We ran HSE06 on r2SCAN geometries on an O atom (bonded to 2 In and 1 Ga; 3.13 Å from the defect) at interstitial H (charge -1; as H on metal; nearest metals Zn at 1.6 Å, Ga at 1.9 Å, Zn at 2.7 Å, Zn at 3.0 Å and Zn at 3.6 Å) in amorphous InGaZnO4 (remark: such values missed their lab check; a learned potential made the glass; usually not the lowest form at this charge; the sign means little, as η is near 1) and found that its quadrupole coupling C_Q of ¹⁷O is 4.27 MHz.
We ran PBEsol on rescaled r2SCAN geometries on P bound to the Ru vacancy in RuAl in Pm-3m, cubic (P next to 7 Ru and 4 Al, one Al atom moved from its own site to a site of Ru, including the vacancy's formation, P taken from P2 gas, removed Ru referred to the pure element) (remark: not checked against measurements) and found that its solution energy (without zero-point energy) is -1.47 eV and its solution energy (with zero-point energy from r2SCAN) is -1.45 eV.
We ran DFT (r2SCAN) on the Σ3 (22-1)/(001)[1-10] asymmetric tilt GB in B1-MgO and found that its shortest Mg-Mg distance is 2.53 Å, its shortest Mg-O distance is 1.92 Å and its shortest O-O distance is 2.80 Å.
We ran hybrid DFT (HSE06) on Fe on Si's site in α-quartz SiO2 in P3221 (charge +1, spin 3/2, about C2 symmetry, nucleus: O with 1 Si at 1.66 Å and 1 Fe at 1.69 Å, 1.69 Å from the atom with the most spin, mean of 2 alike) and found that its isotropic ¹⁷O hyperfine coupling a is -28.0 MHz, its axial ¹⁷O hyperfine coupling b (A∥ = a + 2b) is 6.69 MHz, its quadrupole coupling eQVzz/h of ¹⁷O is -4.16 MHz, its field-gradient asymmetry η is 0.33, its net spin on the atom (in its Voronoi cell) is 0.133 electrons and its net s spin on the atom (in its PAW sphere) is 0.010 electrons.
When the reaction [CH3O3S]* + Ru(tmm)(CO)3 → [CH3O3S]Ru(tmm)(CO)2* + CO (Ru(tmm)(CO)3 = tricarbonyl(trimethylenemethane)ruthenium) at a full inhibitor layer of methanesulfonic acid (bound by MeSO3H + NH2* → CH3SO3* + NH3; 3.4 per nm²), less one molecule per cell, on a-Si3N4 with 4.3 NH2/nm² and 4.3 NH/nm² (1.16 nm² cell) is calculated with optB88-vdW//r2SCAN+rVV10 (remark: not checked against measurements; its edge-sharing tetrahedra may be unusually reactive; one patch of a glass that a learned potential made; the slab has a lower form), the reaction energy (from the separated reactants to the adsorbed products) is 0.59 eV and the reaction energy (from the separated reactants to the separated products) is 0.83 eV.
We ran HSE06 on r2SCAN geometries on an In atom (bonded to 6 O; 3.79 Å from the defect) at interstitial H (charge -1; as a hydroxyl; nearest metals Zn at 2.5 Å, In at 2.6 Å, Ga at 2.6 Å, Zn at 2.6 Å and Zn at 2.7 Å) in non-crystalline In–Ga–Zn oxide with [In]:[Ga]:[Zn] = 2:1:2 (remark: such values missed their lab check, which had only other elements; a learned potential made the glass; it may ionize in a larger cell; metals trap two of the electrons, and in HSE06 such forms are almost never as stable as charge +1) and found that its quadrupole coupling C_Q of ¹¹⁵In is -282 MHz.
We ran r2SCAN+rVV10 on the reaction Al* + SiF4(g) → [1 Si in Al's place, with 1 F adsorbed]* + AlF3(g) at a top Al atom (originally bonded to 3 O) on bare α-Al2O3(0001) (1.37 nm² cell) (remark: not checked against measurements) and found that its reaction energy of the conversion is -0.75 eV.
When a free-standing (111) film of 5 cation layers cut from polar orthorhombic (Pca21) HfO2 (polar axis c, at -3% biaxial strain, with 1 × (OH⁻ added on the positive face and H⁺ added on the negative face) per 42 Å² cell) is calculated with one-shot HSE06 on r2SCAN+rVV10 orbitals and geometries (remark: not checked against measurements; rough, as the bare film leaves this phase), the energy change from the bare film (per pair of charges put on the faces, taking up H2O, negative if favorable) is -1.726 eV.
When the O_C defect in 4H-SiC (4H polytype, hexagonal (h) C site, charge +1, 1 unpaired electron, no free-carrier scattering, 1e20 defects/cm³, averaged over directions) is calculated with PBEsol (partly with r2SCAN force constants) + T-matrix and Boltzmann transport (remark: the same calculation in r2SCAN missed its lab check on dopants that give free carriers; the defect's scattering is probably a little low; leaves out scattering by the defect's spin or reorientation; from a small supercell, whose images affect the defect strongly), the reduction of the lattice thermal conductivity at 300 K is 58 % and the added thermal resistivity at 300 K is 3.2 m K/kW.
We ran DFT (r2SCAN) on a Zn atom (bonded to 4 O; 3.64 Å from the defect) at an O vacancy holding one H (charge +1; as H on metal; the missing O was bonded to 3 In and 1 Zn; nearest metals Zn at 1.8 Å, In at 2.1 Å, In at 2.5 Å, In at 2.6 Å and Zn at 3.6 Å) in non-crystalline In–Ga–Zn oxide with [In]:[Ga]:[Zn] = 3:1:2 (remark: such values missed their lab check; a learned potential made the glass) and found that its quadrupole coupling C_Q of ⁶⁷Zn is -30.3 MHz and its field-gradient asymmetry η is 0.65.
When the acid ionization [NbO(H3SiO4)(OH)2(H2O)2](aq) ⇌ H⁺(aq) + [NbO(H3SiO4)(OH)3(H2O)]⁻(aq) (ligand, in any protonation state: silicate) is calculated with LC-ωPBE-D3(BJ)/SMD//B3LYP-D4 with no outer waters and a literature proton hydration energy (remark: the same calculation in ωB97M-V/SMD missed its lab check; the method's mean absolute error on like measurements is 4.1 log units), the pKa at 25 °C is 7.2.
We ran r2SCAN+rVV10 on the polar Pca2₁ phase of ZrO2 with 6.25 cat.% Ge (clamped to the polar phase's (111) plane at -2% biaxial strain, in its own lowest orientation, one quasi-random Zr30Ge2O64 cell) and found that its mean Bader charge of Ge is 2.53 e, its mean Bader charge of Zr is 2.69 e and its mean Bader charge of O is -1.34 e.